Relaxed structures from a DFT study of the reaction O-AlEt2* + N2O → O-AlEt(OEt)* + N2 (oxidant's insertion; following O-H* + AlEt3 → O-AlEt2* + C2H6; the grafted Al is bonded to one O and one OH of the surface) on α-cristobalite SiO2(101) with 4.9 single silanols per nm²

They can include metastable forms, forms that only their symmetry keeps from distorting, and reference structures, such as a clean host or a free molecule. Many lattices were held, and may come from another functional. Learned potentials proposed many of the starting structures, and made any amorphous part.

A slab (1 Al, 4 C, 25 H, 65 O and 32 Si atoms), relaxed in r2SCAN+rVV10 with the first 40 atoms held:
127
Lattice="12.8567 0 0 -2.0524 12.6918 0 0 0 25" pbc="T T F"
H 7.08 2.814 6
H 3.353 5.987 6
H -0.375 9.16 6
H 8.755 12.333 6
H 1.73 0.184 6.474
H 10.859 3.357 6.474
H 7.132 6.53 6.474
H 3.405 9.703 6.474
O 5.86 1.102 7.332
O 2.133 4.275 7.332
O 11.262 7.448 7.332
O 7.535 10.621 7.332
Si 6.589 2.542 7.355
Si 2.862 5.715 7.355
Si -0.866 8.888 7.355
Si 8.264 12.061 7.355
Si 2.254 0.295 7.843
O 9.267 0.518 7.774
Si 11.383 3.467 7.843
O 5.539 3.691 7.774
Si 7.656 6.64 7.843
O 1.812 6.864 7.774
Si 3.929 9.813 7.843
O 10.941 10.037 7.774
O 0 2.816 7.898
O 9.129 5.989 7.898
O 5.402 9.162 7.898
O 1.675 12.335 7.898
Si 5.232 0.017 8.345
O 2.383 1.84 8.29
Si 1.505 3.19 8.345
O 11.512 5.013 8.29
Si 10.634 6.363 8.345
O 7.785 8.186 8.29
Si 6.907 9.536 8.345
O 4.058 11.358 8.29
O 7.806 2.577 8.414
O 4.078 5.75 8.414
O 0.351 8.923 8.414
O 9.481 12.096 8.414
Si 9.106 1.719 8.856
O 10.407 2.675 8.867
Si 5.379 4.894 8.855
O 6.682 5.849 8.864
Si 1.651 8.063 8.852
O 2.954 9.021 8.865
Si 10.782 11.237 8.856
O -0.776 12.196 8.864
O 5.22 0.677 9.817
O 1.519 3.834 9.821
O 10.647 7 9.826
O 6.939 10.193 9.816
O 1.46 7.462 10.338
O 8.92 1.147 10.364
O 5.192 4.349 10.365
O 10.598 10.653 10.352
O 0.042 2.192 11.245
O 5.459 8.514 11.188
Si 6.252 9.923 11.241
O 1.678 11.742 11.239
Si 4.519 0.46 11.254
Si 0.835 3.608 11.261
O 9.19 5.339 11.253
Si 9.97 6.762 11.265
O 3.554 1.696 11.613
O -0.184 4.826 11.57
O 8.945 7.97 11.587
O 5.21 11.119 11.571
Si 9.386 1.355 11.905
Si 5.639 4.569 11.908
Si 1.915 7.721 11.873
Si 11.066 10.873 11.892
O 10.856 0.771 12.187
O 7.108 3.957 12.177
O 3.39 7.12 12.15
O 2.043 9.293 12.18
O -0.327 10.267 12.172
O -1.689 12.445 12.243
O 5.732 0.467 12.344
O 9.454 2.915 12.303
O 5.769 6.137 12.296
Si 12.416 1.142 12.392
O 1.98 3.648 12.397
Si 8.659 4.317 12.403
O 11.123 6.797 12.4
Si 4.932 7.513 12.36
O 7.393 9.957 12.385
Si 1.225 10.678 12.401
Si -0.402 5.935 12.734
Si 8.723 9.094 12.736
Si 4.977 12.282 12.655
O 8.329 0.52 12.833
Si 3.305 2.797 12.793
O 0.861 6.942 12.825
O 9.988 10.094 12.826
O 4.578 3.804 12.851
O 5.176 8.29 13.785
O 1.586 11.298 13.816
O -0.171 1.813 13.851
O 8.908 5.01 13.859
O -0.747 5.197 14.146
H 6.075 8.208 14.142
O 4.546 11.479 14.08
H 0.747 1.774 14.168
O 2.962 2.117 14.206
H 9.822 4.976 14.18
O 8.357 8.373 14.151
H 4.895 10.571 14.159
H -0.333 4.342 14.317
H 8.728 7.498 14.314
H 3.647 1.521 14.646
H 6.254 2.786 14.796
Al 2.796 11.625 15.008
H 7.382 1.471 15.17
H 2.907 8.48 15.204
O 4.769 0.638 15.331
C 6.646 2.156 15.599
H 1.331 9.016 15.768
C 2.384 8.93 16.054
C 5.52 1.398 16.273
H 7.162 2.797 16.318
C 2.98 10.299 16.427
H 4.028 10.174 16.734
H 4.834 2.1 16.764
H 2.439 8.212 16.88
H 5.917 0.736 17.056
H 2.476 10.681 17.326

A slab (1 Al, 4 C, 25 H, 65 O and 32 Si atoms), relaxed in r2SCAN+rVV10 with the first 40 atoms held:
127
Lattice="12.8567 0 0 -2.0524 12.6918 0 0 0 25" pbc="T T F"
H 7.08 2.814 6
H 3.353 5.987 6
H -0.375 9.16 6
H 8.755 12.333 6
H 1.73 0.184 6.474
H 10.859 3.357 6.474
H 7.132 6.53 6.474
H 3.405 9.703 6.474
O 5.86 1.102 7.332
O 2.133 4.275 7.332
O 11.262 7.448 7.332
O 7.535 10.621 7.332
Si 6.589 2.542 7.355
Si 2.862 5.715 7.355
Si -0.866 8.888 7.355
Si 8.264 12.061 7.355
Si 2.254 0.295 7.843
O 9.267 0.518 7.774
Si 11.383 3.467 7.843
O 5.539 3.691 7.774
Si 7.656 6.64 7.843
O 1.812 6.864 7.774
Si 3.929 9.813 7.843
O 10.941 10.037 7.774
O 0 2.816 7.898
O 9.129 5.989 7.898
O 5.402 9.162 7.898
O 1.675 12.335 7.898
Si 5.232 0.017 8.345
O 2.383 1.84 8.29
Si 1.505 3.19 8.345
O 11.512 5.013 8.29
Si 10.634 6.363 8.345
O 7.785 8.186 8.29
Si 6.907 9.536 8.345
O 4.058 11.358 8.29
O 7.806 2.577 8.414
O 4.078 5.75 8.414
O 0.351 8.923 8.414
O 9.481 12.096 8.414
Si 9.107 1.72 8.854
O 10.407 2.676 8.867
Si 5.378 4.893 8.855
O 6.681 5.85 8.864
Si 1.65 8.063 8.851
O 2.953 9.021 8.865
Si 10.783 11.237 8.856
O -0.776 12.197 8.864
O 5.217 0.677 9.817
O 1.518 3.843 9.817
O 10.645 7.004 9.825
O 6.929 10.186 9.822
O 1.458 7.455 10.334
O 8.928 1.147 10.361
O 5.196 4.332 10.359
O 10.606 10.652 10.353
O 0.047 2.203 11.244
O 5.443 8.534 11.22
Si 4.517 0.47 11.256
Si 0.834 3.621 11.257
O 9.169 5.364 11.251
Si 9.963 6.778 11.264
Si 6.248 9.936 11.253
O 1.684 11.748 11.258
O 3.546 1.703 11.608
O -0.189 4.836 11.565
O 8.949 7.995 11.584
O 5.222 11.148 11.583
Si 9.401 1.376 11.897
Si 5.643 4.561 11.901
Si 1.916 7.715 11.867
Si 11.075 10.881 11.892
O 3.387 7.104 12.145
O 10.866 0.782 12.188
O 7.111 3.948 12.18
O 2.048 9.288 12.167
O -0.321 10.273 12.181
O -1.677 12.455 12.23
O 5.732 0.491 12.344
O 9.478 2.939 12.275
O 5.775 6.132 12.265
Si 12.428 1.15 12.39
O 1.983 3.669 12.389
Si 8.66 4.327 12.397
O 11.115 6.803 12.4
Si 4.928 7.501 12.37
O 7.392 9.971 12.396
Si 1.236 10.671 12.408
Si -0.409 5.943 12.731
Si 8.727 9.113 12.739
Si 4.988 12.323 12.653
O 8.338 0.562 12.833
Si 3.299 2.807 12.787
O 4.581 3.804 12.849
O 0.856 6.948 12.823
O 9.992 10.114 12.828
O 5.163 8.223 13.819
O 1.606 11.268 13.833
O -0.153 1.814 13.85
O 8.913 5.005 13.858
O -0.753 5.207 14.143
O 4.565 11.565 14.1
H 0.77 1.785 14.156
O 2.939 2.128 14.196
H 9.829 4.972 14.174
H 6.064 8.15 14.168
O 8.37 8.389 14.155
H -0.321 4.364 14.326
H 8.769 7.528 14.331
H 5.019 10.728 14.302
H 3.613 1.519 14.642
H 6.225 2.779 14.834
Al 2.815 11.638 15.01
O 4.705 0.645 15.343
H 7.329 1.466 15.282
C 6.576 2.161 15.664
H 2.752 9.396 16.188
H 5.229 9.742 16.153
C 5.417 1.42 16.301
H 7.063 2.813 16.395
C 3.152 10.38 16.466
H 4.712 2.135 16.744
C 4.611 10.22 16.923
H 5.773 0.774 17.116
H 5.082 11.179 17.163
H 2.543 10.697 17.324
H 4.703 9.587 17.811

A slab (1 Al, 4 C, 25 H, 65 O and 32 Si atoms), relaxed in r2SCAN+rVV10 with the first 40 atoms held:
127
Lattice="12.8567 0 0 -2.0524 12.6918 0 0 0 25" pbc="T T F"
H 7.08 2.814 6
H 3.353 5.987 6
H -0.375 9.16 6
H 8.755 12.333 6
H 1.73 0.184 6.474
H 10.859 3.357 6.474
H 7.132 6.53 6.474
H 3.405 9.703 6.474
O 5.86 1.102 7.332
O 2.133 4.275 7.332
O 11.262 7.448 7.332
O 7.535 10.621 7.332
Si 6.589 2.542 7.355
Si 2.862 5.715 7.355
Si -0.866 8.888 7.355
Si 8.264 12.061 7.355
Si 2.254 0.295 7.843
O 9.267 0.518 7.774
Si 11.383 3.467 7.843
O 5.539 3.691 7.774
Si 7.656 6.64 7.843
O 1.812 6.864 7.774
Si 3.929 9.813 7.843
O 10.941 10.037 7.774
O 0 2.816 7.898
O 9.129 5.989 7.898
O 5.402 9.162 7.898
O 1.675 12.335 7.898
Si 5.232 0.017 8.345
O 2.383 1.84 8.29
Si 1.505 3.19 8.345
O 11.512 5.013 8.29
Si 10.634 6.363 8.345
O 7.785 8.186 8.29
Si 6.907 9.536 8.345
O 4.058 11.358 8.29
O 7.806 2.577 8.414
O 4.078 5.75 8.414
O 0.351 8.923 8.414
O 9.481 12.096 8.414
Si 9.108 1.721 8.852
O 10.408 2.677 8.867
Si 5.378 4.892 8.853
O 6.68 5.85 8.864
Si 1.65 8.063 8.851
O 2.953 9.021 8.865
Si 10.784 11.237 8.857
O -0.776 12.198 8.863
O 5.214 0.678 9.817
O 1.518 3.852 9.811
O 10.647 7.008 9.823
O 6.917 10.184 9.825
O 1.458 7.455 10.334
O 8.933 1.147 10.359
O 5.198 4.312 10.351
O 10.617 10.654 10.356
O 0.056 2.21 11.239
O 9.156 5.381 11.248
O 5.435 8.549 11.249
Si 4.518 0.476 11.257
Si 0.835 3.633 11.251
Si 9.961 6.789 11.261
Si 6.245 9.947 11.267
O 1.695 11.749 11.27
O 3.54 1.704 11.609
O -0.195 4.842 11.559
O 8.955 8.014 11.578
O 5.23 11.168 11.605
Si 9.416 1.391 11.889
Si 5.649 4.55 11.889
Si 1.92 7.71 11.867
Si 11.086 10.888 11.895
O 3.388 7.092 12.142
O 10.877 0.791 12.185
O 7.116 3.936 12.174
O 5.784 6.124 12.226
O 2.053 9.283 12.17
O -0.311 10.282 12.196
O -1.667 12.464 12.227
O 5.734 0.51 12.344
O 9.499 2.957 12.251
Si 12.438 1.159 12.387
O 1.987 3.689 12.377
Si 8.662 4.332 12.388
O 11.111 6.809 12.4
Si 4.93 7.485 12.376
O 7.399 9.985 12.401
Si 1.251 10.669 12.419
Si -0.412 5.947 12.728
Si 8.734 9.126 12.739
Si 4.998 12.357 12.66
O 8.349 0.594 12.835
Si 3.294 2.817 12.781
O 4.586 3.801 12.845
O 0.854 6.948 12.822
O 10 10.126 12.831
O -0.143 1.826 13.846
O 5.165 8.148 13.847
O 1.633 11.259 13.844
O 8.913 5 13.855
H 0.783 1.808 14.146
O -0.759 5.206 14.138
O 4.577 11.658 14.132
O 2.915 2.147 14.19
H 9.831 4.971 14.166
H 6.077 8.108 14.172
O 8.381 8.397 14.153
H -0.327 4.363 14.319
H 8.79 7.542 14.331
H 5.141 10.957 14.494
H 3.584 1.54 14.651
H 6.127 2.861 14.875
Al 2.821 11.681 15.023
H 7.255 1.552 15.27
O 4.654 0.681 15.362
C 6.501 2.228 15.684
H 5.231 9.729 16.026
C 5.363 1.457 16.324
H 2.762 9.504 16.336
H 6.993 2.869 16.422
C 3.228 10.482 16.513
H 4.651 2.151 16.786
C 4.718 10.279 16.828
H 5.25 11.226 16.974
H 5.742 0.805 17.124
H 2.727 10.877 17.407
H 4.882 9.684 17.733

A slab (1 Al, 4 C, 25 H, 65 O and 32 Si atoms), relaxed in r2SCAN+rVV10 with the first 40 atoms held:
127
Lattice="12.8567 0 0 -2.0524 12.6918 0 0 0 25" pbc="T T F"
H 7.08 2.814 6
H 3.353 5.987 6
H -0.375 9.16 6
H 8.755 12.333 6
H 1.73 0.184 6.474
H 10.859 3.357 6.474
H 7.132 6.53 6.474
H 3.405 9.703 6.474
O 5.86 1.102 7.332
O 2.133 4.275 7.332
O 11.262 7.448 7.332
O 7.535 10.621 7.332
Si 6.589 2.542 7.355
Si 2.862 5.715 7.355
Si -0.866 8.888 7.355
Si 8.264 12.061 7.355
Si 2.254 0.294 7.843
O 9.266 0.518 7.774
Si 11.383 3.467 7.843
O 5.539 3.691 7.774
Si 7.656 6.64 7.843
O 1.812 6.864 7.774
Si 3.929 9.813 7.843
O 10.942 10.037 7.774
O 0 2.816 7.898
O 9.129 5.989 7.898
O 5.402 9.162 7.898
O 1.675 12.335 7.898
Si 5.232 0.017 8.345
O 2.383 1.84 8.29
Si 1.505 3.19 8.345
O 11.512 5.013 8.29
Si 10.634 6.363 8.345
O 7.785 8.186 8.29
Si 6.907 9.536 8.345
O 4.058 11.358 8.29
O 7.806 2.577 8.414
O 4.078 5.75 8.414
O 0.351 8.923 8.414
O 9.48 12.096 8.414
Si 9.107 1.718 8.855
O 10.407 2.676 8.868
Si 5.379 4.894 8.855
O 6.681 5.85 8.865
Si 1.652 8.064 8.852
O 2.954 9.022 8.865
Si 10.782 11.237 8.854
O -0.776 12.197 8.865
O 5.221 0.683 9.815
O 1.514 3.838 9.82
O 10.641 7 9.828
O 6.936 10.197 9.816
O 1.468 7.464 10.339
O 10.603 10.644 10.346
O 8.928 1.137 10.36
O 5.196 4.34 10.362
O 5.455 8.531 11.2
Si 6.25 9.939 11.243
O 1.673 11.762 11.241
Si 4.516 0.478 11.251
O 0.025 2.226 11.263
Si 0.831 3.633 11.264
O 9.173 5.369 11.275
Si 9.965 6.783 11.272
O 3.552 1.716 11.605
O -0.174 4.863 11.571
O 8.953 8.005 11.59
O 5.212 11.14 11.573
Si 9.396 1.363 11.898
Si 5.645 4.569 11.904
Si 1.926 7.737 11.87
Si 11.076 10.887 11.881
O 10.861 0.772 12.196
O 7.11 3.952 12.183
O 3.396 7.129 12.16
O 2.058 9.312 12.162
O -0.321 10.275 12.172
O -1.672 12.464 12.197
O 5.728 0.486 12.343
O 9.47 2.928 12.267
O 5.778 6.139 12.273
Si 12.422 1.149 12.395
O 1.981 3.671 12.396
Si 8.661 4.318 12.408
O 11.119 6.82 12.406
Si 4.942 7.514 12.365
O 7.391 9.981 12.388
Si 1.232 10.689 12.397
Si -0.398 5.971 12.736
Si 8.729 9.131 12.737
Si 4.979 12.309 12.651
O 8.329 0.548 12.832
Si 3.302 2.813 12.789
O 0.864 6.978 12.829
O 9.994 10.13 12.826
O 4.579 3.816 12.852
O 5.198 8.265 13.799
O 1.593 11.299 13.817
O -0.155 1.775 13.868
O 8.914 4.968 13.88
H 6.1 8.183 14.146
O 4.552 11.524 14.087
H 0.771 1.758 14.163
O 2.953 2.129 14.198
H 9.832 4.94 14.19
O -0.743 5.244 14.153
O 8.36 8.425 14.159
H 4.937 10.637 14.21
H -0.241 4.458 14.394
H 8.828 7.618 14.399
H 3.638 1.533 14.645
H 6.14 2.884 14.858
Al 2.8 11.646 15.004
H 7.316 1.59 15.144
H 2.993 8.501 15.229
O 4.743 0.657 15.334
C 6.57 2.231 15.622
H 1.406 8.996 15.802
C 2.464 8.944 16.078
C 5.485 1.409 16.289
H 7.085 2.856 16.357
C 3.021 10.335 16.432
H 4.074 10.244 16.737
H 4.784 2.068 16.817
H 2.549 8.238 16.912
H 5.921 0.735 17.04
H 2.51 10.712 17.329

A slab (1 Al, 4 C, 25 H, 65 O and 32 Si atoms), relaxed in r2SCAN+rVV10 with the first 40 atoms held:
127
Lattice="12.8567 0 0 -2.0524 12.6918 0 0 0 25" pbc="T T F"
H 7.08 2.814 6
H 3.353 5.987 6
H -0.375 9.16 6
H 8.755 12.333 6
H 1.73 0.184 6.474
H 10.859 3.357 6.474
H 7.132 6.53 6.474
H 3.405 9.703 6.474
O 5.86 1.102 7.332
O 2.133 4.275 7.332
O 11.262 7.448 7.332
O 7.535 10.621 7.332
Si 6.589 2.542 7.355
Si 2.862 5.715 7.355
Si -0.866 8.888 7.355
Si 8.264 12.061 7.355
Si 2.254 0.294 7.843
O 9.266 0.518 7.774
Si 11.383 3.467 7.843
O 5.539 3.691 7.774
Si 7.656 6.64 7.843
O 1.812 6.864 7.774
Si 3.929 9.813 7.843
O 10.942 10.037 7.774
O 0 2.816 7.898
O 9.129 5.989 7.898
O 5.402 9.162 7.898
O 1.675 12.335 7.898
Si 5.232 0.017 8.345
O 2.383 1.84 8.29
Si 1.505 3.19 8.345
O 11.512 5.013 8.29
Si 10.634 6.363 8.345
O 7.785 8.186 8.29
Si 6.907 9.536 8.345
O 4.058 11.358 8.29
O 7.806 2.577 8.414
O 4.078 5.75 8.414
O 0.351 8.923 8.414
O 9.48 12.096 8.414
Si 9.107 1.719 8.856
O 10.407 2.676 8.867
Si 5.378 4.894 8.857
O 6.681 5.85 8.865
Si 1.651 8.064 8.851
O 2.954 9.021 8.865
Si 10.783 11.237 8.856
O -0.776 12.197 8.864
O 5.219 0.676 9.817
O 1.516 3.845 9.816
O 10.646 7.004 9.825
O 6.937 10.189 9.819
O 1.458 7.467 10.339
O 8.927 1.143 10.362
O 5.195 4.345 10.367
O 10.606 10.65 10.351
O 0.037 2.215 11.247
O 5.451 8.529 11.209
Si 6.252 9.933 11.247
Si 4.52 0.472 11.257
Si 0.831 3.63 11.256
O 9.168 5.369 11.257
Si 9.964 6.783 11.264
O 1.684 11.753 11.263
O 3.552 1.708 11.606
O -0.186 4.85 11.563
O 8.951 8.003 11.583
O 5.221 11.143 11.571
Si 9.397 1.374 11.899
Si 5.64 4.568 11.912
Si 1.915 7.729 11.872
Si 11.074 10.887 11.889
O 3.387 7.118 12.146
O 10.863 0.784 12.194
O 7.108 3.957 12.188
O 2.047 9.3 12.182
O -0.323 10.278 12.183
O -1.678 12.463 12.215
O 5.738 0.49 12.343
O 9.469 2.938 12.271
O 5.768 6.138 12.289
Si 12.425 1.155 12.39
O 1.982 3.675 12.385
Si 8.659 4.329 12.401
O 11.115 6.812 12.401
Si 4.927 7.512 12.369
O 7.391 9.973 12.394
Si 1.231 10.683 12.419
Si 4.99 12.311 12.648
Si -0.408 5.954 12.731
Si 8.729 9.12 12.739
O 8.333 0.558 12.835
Si 3.295 2.809 12.784
O 0.856 6.959 12.827
O 9.99 10.124 12.828
O 4.578 3.804 12.856
O 5.162 8.267 13.805
O 1.591 11.286 13.842
O -0.151 1.809 13.853
O 8.919 4.999 13.864
O -0.757 5.216 14.142
O 4.565 11.527 14.084
H 0.774 1.783 14.153
O 2.924 2.124 14.189
H 9.838 4.97 14.173
H 6.057 8.181 14.167
O 8.37 8.397 14.154
H 4.931 10.631 14.195
H -0.306 4.388 14.343
H 8.783 7.546 14.342
H 3.603 1.518 14.629
H 6.414 1.859 14.778
Al 2.82 11.669 15.003
O 4.778 0.692 15.277
C 5.782 1.628 15.651
H 5.276 2.562 15.926
H 3.528 9.46 16.004
H 1.025 9.551 16.39
C 3.057 10.361 16.428
H 7.193 0.238 16.531
C 6.637 1.141 16.802
H 7.364 1.908 17.083
C 1.741 9.954 17.113
H 3.767 10.728 17.181
H 1.258 10.809 17.596
H 6.017 0.914 17.673
H 1.89 9.191 17.884
